Calculated properties

C12H8MnN8 (P21) / HSE06 hybrid DFT / calculated electronic band gap of a single layer 3.24 eV
monoclinic Mg2VN3(111) surface (C2/c), top layer N, then Mg2VN2 / r2SCAN meta-GGA / calculated forbidden gap width at the crystal surface 0.72 eV
Ga0.633Ir0.367N (P63mc), substitutionally disordered alloy / r2SCAN meta-GGA (remark: Its Ir was calculated without spin, though such an ion may have a moment. In our three tests the state with spin was the lower, so these values may be a wrong state's) / mixing energy 177.6 meV per atom / solid-solution interaction parameter W 1.529 eV per shared site / D_calc 9.17 g/cm3 / volume expansion relative to Vegard's rule 1.5 %
weberite-type La3TaO7 (Cmcm), (001) surface, ending in 2 O over LaTa, from the bulk band edges / HSE06 hybrid DFT / ionization potential 6.7 eV